{"formula": "Fe2MnSi", "sg": "P4/mmm", "xc": "r²SCAN", "Drude plasma frequency [eV]": 2.90, "root-mean-square Fermi velocity [×10⁵ m/s]": 3.64, "ρ_0λ product [×10⁻¹⁶ Ω m²]": 22.3, "smallest principal plasma frequency [eV]": 2.80, "largest principal plasma frequency [eV]": 2.96, "resistivity scaling figure of merit ρλ for the best axis [×10⁻¹⁶ Ω m²]": 21.8}
{"formula": "PdAu2Sn4", "sg": "C2/m", "xc": "r²SCAN", "Drude plasma frequency [eV]": 6.13, "root-mean-square Fermi velocity [×10⁵ m/s]": 9.86, "ρ_0λ product [×10⁻¹⁶ Ω m²]": 13.7, "smallest principal plasma frequency [eV]": 4.74, "largest principal plasma frequency [eV]": 7.24, "resistivity scaling figure of merit ρλ for the best axis [×10⁻¹⁶ Ω m²]": 10.5}
{"formula": "CsIn2ZrCl8", "sg": "P-1", "xc": "r2SCAN+rVV10", "Drude plasma frequency [eV]": 1.19, "root-mean-square Fermi velocity [×10⁵ m/s]": 2.63, "ρ_0λ product [×10⁻¹⁶ Ω m²]": 92.3, "smallest principal plasma frequency [eV]": 0.13, "largest principal plasma frequency [eV]": 1.84, "resistivity scaling figure of merit ρλ for the best axis [×10⁻¹⁶ Ω m²]": 38.3}
{"formula": "Hf2NiZn3", "sg": "Pmm2", "xc": "r²SCAN", "Drude plasma frequency [eV]": 4.24, "root-mean-square Fermi velocity [×10⁵ m/s]": 3.87, "ρ_0λ product [×10⁻¹⁶ Ω m²]": 11.5, "smallest principal plasma frequency [eV]": 2.96, "largest principal plasma frequency [eV]": 5.50, "resistivity scaling figure of merit ρλ for the best axis [×10⁻¹⁶ Ω m²]": 7.25}
{"formula": "Ti6CuZn5", "sg": "Cmmm", "xc": "r²SCAN", "Drude plasma frequency [eV]": 2.41, "root-mean-square Fermi velocity [×10⁵ m/s]": 3.43, "ρ_0λ product [×10⁻¹⁶ Ω m²]": 30.0, "smallest principal plasma frequency [eV]": 1.50, "largest principal plasma frequency [eV]": 2.84, "resistivity scaling figure of merit ρλ for the best axis [×10⁻¹⁶ Ω m²]": 21.8}
{"formula": "YRu2B2", "sg": "I4/mmm", "xc": "r²SCAN", "Drude plasma frequency [eV]": 4.12, "root-mean-square Fermi velocity [×10⁵ m/s]": 5.09, "ρ_0λ product [×10⁻¹⁶ Ω m²]": 15.0, "smallest principal plasma frequency [eV]": 2.94, "largest principal plasma frequency [eV]": 4.60, "resistivity scaling figure of merit ρλ for the best axis [×10⁻¹⁶ Ω m²]": 12.1}
{"formula": "Fe2Ni3Ir2", "sg": "C2/m", "xc": "r²SCAN", "Drude plasma frequency [eV]": 3.60, "root-mean-square Fermi velocity [×10⁵ m/s]": 2.64, "ρ_0λ product [×10⁻¹⁶ Ω m²]": 11.9, "smallest principal plasma frequency [eV]": 3.25, "largest principal plasma frequency [eV]": 3.98, "resistivity scaling figure of merit ρλ for the best axis [×10⁻¹⁶ Ω m²]": 9.86}
{"formula": "Cu3Au4", "sg": "C2/m", "xc": "r²SCAN", "Drude plasma frequency [eV]": 8.04, "root-mean-square Fermi velocity [×10⁵ m/s]": 11.7, "ρ_0λ product [×10⁻¹⁶ Ω m²]": 9.07, "smallest principal plasma frequency [eV]": 7.77, "largest principal plasma frequency [eV]": 8.19, "resistivity scaling figure of merit ρλ for the best axis [×10⁻¹⁶ Ω m²]": 8.69}
{"formula": "Sc3Sn", "sg": "Pmmn", "xc": "r²SCAN", "Drude plasma frequency [eV]": 1.59, "root-mean-square Fermi velocity [×10⁵ m/s]": 2.37, "ρ_0λ product [×10⁻¹⁶ Ω m²]": 49.5, "smallest principal plasma frequency [eV]": 1.43, "largest principal plasma frequency [eV]": 1.83, "resistivity scaling figure of merit ρλ for the best axis [×10⁻¹⁶ Ω m²]": 36.9}
{"formula": "Cu5Zn2Al2", "sg": "C2/m", "xc": "r²SCAN", "Drude plasma frequency [eV]": 7.70, "root-mean-square Fermi velocity [×10⁵ m/s]": 11.8, "ρ_0λ product [×10⁻¹⁶ Ω m²]": 10.3, "smallest principal plasma frequency [eV]": 6.68, "largest principal plasma frequency [eV]": 8.29, "resistivity scaling figure of merit ρλ for the best axis [×10⁻¹⁶ Ω m²]": 9.09}
{"formula": "Ti2Ta4In3C3", "sg": "C2/c", "xc": "r²SCAN", "Drude plasma frequency [eV]": 3.40, "root-mean-square Fermi velocity [×10⁵ m/s]": 4.76, "ρ_0λ product [×10⁻¹⁶ Ω m²]": 22.3, "smallest principal plasma frequency [eV]": 2.61, "largest principal plasma frequency [eV]": 3.75, "resistivity scaling figure of merit ρλ for the best axis [×10⁻¹⁶ Ω m²]": 19.1}
{"formula": "CaZn11Al", "sg": "C2/m", "xc": "r²SCAN", "Drude plasma frequency [eV]": 5.61, "root-mean-square Fermi velocity [×10⁵ m/s]": 9.61, "ρ_0λ product [×10⁻¹⁶ Ω m²]": 16.1, "smallest principal plasma frequency [eV]": 4.80, "largest principal plasma frequency [eV]": 6.83, "resistivity scaling figure of merit ρλ for the best axis [×10⁻¹⁶ Ω m²]": 11.7}
{"formula": "Nb4C2AsS", "sg": "P-6m2", "xc": "r²SCAN", "Drude plasma frequency [eV]": 4.65, "root-mean-square Fermi velocity [×10⁵ m/s]": 5.61, "ρ_0λ product [×10⁻¹⁶ Ω m²]": 14.0, "smallest principal plasma frequency [eV]": 3.49, "largest principal plasma frequency [eV]": 5.14, "resistivity scaling figure of merit ρλ for the best axis [×10⁻¹⁶ Ω m²]": 11.6}
{"formula": "Mg8Ga3Ge2", "sg": "Cmmm", "xc": "r²SCAN", "Drude plasma frequency [eV]": 2.82, "root-mean-square Fermi velocity [×10⁵ m/s]": 5.63, "ρ_0λ product [×10⁻¹⁶ Ω m²]": 37.4, "smallest principal plasma frequency [eV]": 1.45, "largest principal plasma frequency [eV]": 3.45, "resistivity scaling figure of merit ρλ for the best axis [×10⁻¹⁶ Ω m²]": 26.4}
{"formula": "CuMg14VO16", "sg": "Pmmm", "xc": "r2SCAN+U", "Drude plasma frequency [eV]": 0.99, "root-mean-square Fermi velocity [×10⁵ m/s]": 2.65, "ρ_0λ product [×10⁻¹⁶ Ω m²]": 138, "smallest principal plasma frequency [eV]": 0.04, "largest principal plasma frequency [eV]": 1.71, "resistivity scaling figure of merit ρλ for the best axis [×10⁻¹⁶ Ω m²]": 46.4}
{"formula": "Mg2InGa3", "sg": "C2/c", "xc": "r²SCAN", "Drude plasma frequency [eV]": 7.10, "root-mean-square Fermi velocity [×10⁵ m/s]": 10.1, "ρ_0λ product [×10⁻¹⁶ Ω m²]": 10.4, "smallest principal plasma frequency [eV]": 6.79, "largest principal plasma frequency [eV]": 7.34, "resistivity scaling figure of merit ρλ for the best axis [×10⁻¹⁶ Ω m²]": 9.87}
{"formula": "TiPd12Al3", "sg": "P4/mmm", "xc": "r²SCAN", "Drude plasma frequency [eV]": 3.61, "root-mean-square Fermi velocity [×10⁵ m/s]": 3.37, "ρ_0λ product [×10⁻¹⁶ Ω m²]": 14.9, "smallest principal plasma frequency [eV]": 2.57, "largest principal plasma frequency [eV]": 4.03, "resistivity scaling figure of merit ρλ for the best axis [×10⁻¹⁶ Ω m²]": 12.6}
{"formula": "Cs2KNiBr6", "sg": "P-3m1", "xc": "r2SCAN+U+rVV10", "Drude plasma frequency [eV]": 1.01, "root-mean-square Fermi velocity [×10⁵ m/s]": 2.61, "ρ_0λ product [×10⁻¹⁶ Ω m²]": 128, "smallest principal plasma frequency [eV]": 0.05, "largest principal plasma frequency [eV]": 1.24, "resistivity scaling figure of merit ρλ for the best axis [×10⁻¹⁶ Ω m²]": 85.1}
{"formula": "Y8CuTe4Se3", "sg": "R-3m", "xc": "r2SCAN+rVV10", "Drude plasma frequency [eV]": 2.43, "root-mean-square Fermi velocity [×10⁵ m/s]": 3.23, "ρ_0λ product [×10⁻¹⁶ Ω m²]": 29.3, "smallest principal plasma frequency [eV]": 2.20, "largest principal plasma frequency [eV]": 2.54, "resistivity scaling figure of merit ρλ for the best axis [×10⁻¹⁶ Ω m²]": 27.0}
{"formula": "TiFePtAl", "sg": "F-43m", "xc": "r²SCAN", "Drude plasma frequency [eV]": 3.17, "root-mean-square Fermi velocity [×10⁵ m/s]": 4.19, "ρ_0λ product [×10⁻¹⁶ Ω m²]": 21.2}
{"formula": "ordered ScMg0.25Zn0.75", "sg": "R-3m", "xc": "r²SCAN", "Drude plasma frequency [eV]": 3.28, "root-mean-square Fermi velocity [×10⁵ m/s]": 3.37, "ρ_0λ product [×10⁻¹⁶ Ω m²]": 16.9, "smallest principal plasma frequency [eV]": 3.22, "largest principal plasma frequency [eV]": 3.39, "resistivity scaling figure of merit ρλ for the best axis [×10⁻¹⁶ Ω m²]": 16.1}
{"formula": "TiFe2Ir", "sg": "P4/mmm", "xc": "r²SCAN", "Drude plasma frequency [eV]": 3.76, "root-mean-square Fermi velocity [×10⁵ m/s]": 4.30, "ρ_0λ product [×10⁻¹⁶ Ω m²]": 17.0, "smallest principal plasma frequency [eV]": 3.61, "largest principal plasma frequency [eV]": 3.84, "resistivity scaling figure of merit ρλ for the best axis [×10⁻¹⁶ Ω m²]": 15.7}
{"formula": "Ag2(BF4)F2", "sg": "Pmc21", "xc": "r²SCAN", "Drude plasma frequency [eV]": 0.87, "root-mean-square Fermi velocity [×10⁵ m/s]": 1.35, "ρ_0λ product [×10⁻¹⁶ Ω m²]": 97.7, "smallest principal plasma frequency [eV]": 0.19, "largest principal plasma frequency [eV]": 1.15, "resistivity scaling figure of merit ρλ for the best axis [×10⁻¹⁶ Ω m²]": 60.9}
{"formula": "Ti4WC5", "sg": "R-3m", "xc": "r²SCAN", "Drude plasma frequency [eV]": 3.98, "root-mean-square Fermi velocity [×10⁵ m/s]": 5.63, "ρ_0λ product [×10⁻¹⁶ Ω m²]": 18.6, "smallest principal plasma frequency [eV]": 3.85, "largest principal plasma frequency [eV]": 4.05, "resistivity scaling figure of merit ρλ for the best axis [×10⁻¹⁶ Ω m²]": 17.5}